crystal	space group	case	functional	electronic DOS g(EF) [per eV per atom]
orthorhombic Ni2Dy6Ge	Immm	spin polarization neglected	r2SCAN	0.859
Pd5TlAs	P4/mmm	-	r2SCAN	0.155
tetragonal SnGdTe	P4/nmm	-	r2SCAN	0.453